| crystal | space group | system | functional | result |
|---|---|---|---|---|
| WRu₃ | P4/mmm, #123 | - | PET-MAD-S 1.6 (machine-learned potential) | lowest zone-centre optic mode frequency (negative when imaginary) 87.80 cm^-1 |
| Zr2BiSb | R3m | -1.5% uniaxial strain along [0001] | r²SCAN+SOC | calculated bandgap energy 0.00 eV |
| B₅N₃P₂ | Imm2, #44 | - | HSE | strong-absorption onset (α = 10 μm⁻¹) 4.371 eV; reflectance at 589 nm 20.51 %; RI at 589 nm 2.656; k (589 nm) 0.001; RI at 193 nm 3.445; k (193 nm) 0.972 |
| LaRh₂B₂N | I4/mmm, #139 | - | PET-OMAD-S (machine-learned potential) | lowest zone-centre optic mode frequency (negative when imaginary) 56.99 cm^-1 |
| RuIrGa₂ | P4/mmm, #123 | - | PBEsol+DMFT | largest long-lived d-shell local moment in the paramagnetic state 0.070 μB; largest instantaneous d-electron local moment 1.417 μB; m*/m_band 1.079 |
| K₂PbSeSO₈ | R3m, #160 | - | RS-DDH | calculated bandgap energy 7.11 eV |
| MgCdZnO₃ | P3m1, #156 | under 5 GPa | mBJ | calculated bandgap energy 2.23 eV |
| SrCaNCl | R3̄m, #166 | - | HSE | D_calc 3.503 g/cm3; average distance from each atom to its closest neighbor 2.645 Å; lattice constant a 3.765 Å; unit-cell edge length c 41.06 Å; average of the 6 shortest interatomic distances from the Cl site 3.052 Å |